[HSE06] monoclinic Ga₂O₃, pair made of Li substituting for Ga and Be substituting for Ga, charge -2, spin 1/2, on the Ga site with 4 O at a mean 1.84 Å and the Ga site with 6 O at a mean 2.00 Å, about C1 symmetry, nucleus: Ga with 4 O at 1.81 to 1.86 Å, 3.37 Å from the atom with the most spin: e²qQ/h for ⁶⁹Ga = -20.0 MHz, EFG asymmetry parameter η = 0.62, N↑ − N↓ in the atom's Voronoi cell = -0.001 electrons, p-projected spin magnetization within the atom's PAW sphere = -0.001 electrons
[r2SCAN+rVV10] MgCl₂ on HfS₂ (antiparallel heterobilayer, AbC BaC stacking), anion positions in capital letters, lowest plane first, strained to remove the lattice mismatch (remark: not checked against measurements): Ev(Γ) vs. top-surface vacuum level = -6.640 eV, layer-projected weight of the valence band maximum (VBM) on layer 1 from the bottom = 100 %, layer-projected weight of the valence band maximum (VBM) on layer 2 from the bottom = 0.00 %, CBM at M vs. vacuum (top surface) = -5.047 eV, proportion of the conduction-band-edge state localised in layer 1 from the bottom = 100 %, proportion of the conduction-band-edge state localised in layer 2 from the bottom = 0.00 %
[PBE0-D3(BJ)/SMD//B3LYP-D4] aqueous oxidation of the Si-Si bond of Si(OSiH3)(SiH3)(OH)-SiH3 (a cluster model of silicon with oxygen) by peracetic acid, 3 further explicit waters, etchant at 1 mol/L, a second alternative to the lowest path found, one-step oxidation (remark: this method missed its lab check): Gibbs energy of activation at 25 °C taken as the largest increase from the reactants or any preceding minimum = 75.5 kJ mol⁻¹
[harmonic transition-state theory on rev-vdW-DF2] CHCHN(ads) → C₂H₂(ads) + N(ads) on CoSi₂(110) with mixed Co/Si termination (remark: this method missed its lab check on barriers): log10(kf/s⁻¹) at 200 °C = -1.8, log10(kf/s⁻¹) at 300 °C = 0.9, log10(kf/s⁻¹) at 400 °C = 2.7, base-10 logarithm of the per-site reverse rate constant in s⁻¹ at 300 °C and unit coverages = 4.3
[r2SCAN] InGaZnO₄ in P2/m, pair made of an In vacancy and Ga on the Zn site, cations ordered, In site, first shell of 6 O with mean distance 2.19 Å, m_tot = 1 μB at q = -1 and 0 μB at q = -2 (remark: from an extrapolated curve; such values missed their lab check): ΔE_rel at q = -1, initial geometry q = -2 = 0.43 eV, Huang–Rhys factor S for relaxation in charge state -1 from the geometry of charge state -2 = 11
[r2SCAN on r2SCAN+rVV10 geometries] bare Ir(111) slab, C atom (bonded to 2 H, N and C; one of 4 alike) of intact adsorbed SiH2(NEt2)2, adsorbed at an areal density of 0.63/nm² (remark: at best metastable, as a reacted form is lower): C Bader charge (ground state) = 0.42 e, net Bader charge of the core-ionized carbon atom, core-hole charge included = -0.74 e, screening electrons gained by the adsorbate with the core hole (Bader count, which overstates charge transfer) = 0.46, highest minus lowest initial-state C 1s core-level shift (CLS) among like atoms = 0.59 eV
[r2SCAN] hafnon (HfSiO₄), pair made of H in an interstitial position and Ti substituting for Hf, charge state +1 (remark: such values missed their lab check, which had only other elements): initial-state Hf 4f BE shift vs. pristine bulk (one atom, 3.2 Å from defect center) = 0.37 eV
[DD-PBE0 on r2SCAN geometries] interstitial Sr in 42% H a-SiC:H, q = 0, average of the lowest-energy sites of the cells (remark: not checked against measurements; the glass is a bond-switching model): solution energy relative to an isolated Sr atom = -1.58 eV
[optB86b-vdW on r2SCAN geometries] Ni₃Si in Pm3̄m, K diffusing by the vacancy mechanism, Ni-substitutional, in a pair with V_Ni, rich limits at Δμi = 0 or zero vacancy formation energy, whichever is reached first, without other compounds (remark: the same calculation in r2SCAN missed its lab check; diffusion in real samples may be far faster): activation energy of diffusion with equilibrium vacancies, Ni-rich = 2.00 eV, activation energy of diffusion with equilibrium vacancies, Si-rich = 1.40 eV
[B2GP-PLYP-D3(BJ)//ωB97X-D3(BJ)] gas-phase dissociative electron attachment e⁻ + LaCp2Br → LaCpBr + Cp⁻ (remark: not checked against measurements): Eth (thermochemical, 0 K) = 2.77 eV
[HSE06 on r2SCAN geometries] amorphous In-Ga-Zn oxide (In:Ga:Zn = 2:3:1), O atom (bonded to 1 In and 1 Ga; 2.59 Å from the defect) at an O vacancy with one H 2.5 Å away (charge -1; as H on metal; the missing O was bonded to 2 Ga and 1 Zn; the metals nearest to the vacant site are Ga at 1.4 Å, Zn at 1.6 Å, Ga at 2.9 Å, Ga at 3.4 Å and Zn at 3.4 Å) (remark: such values missed their lab check; a learned potential made the glass; metals trap two of the electrons, and in HSE06 such forms are almost never as stable as charge +1): ¹⁷O NMR quadrupolar coupling parameter C_Q = -6.70 MHz
[rev-vdW-DF2//r2SCAN+rVV10] NiCl₂ (101̄4), ligand transfer Cl* + SiI(CH3)3 → I* + SiCl(CH3)3, which hands I to a top Ni atom (originally bonded to 5 Cl), surface area of 1.44 nm² per cell (remark: not checked against measurements): adsorption energy before reaction (negative if bound) = -0.73 eV, overall reaction energy, separated reactants to separated products = -0.40 eV, reaction energy with products still adsorbed, relative to the separated reactants = -0.26 eV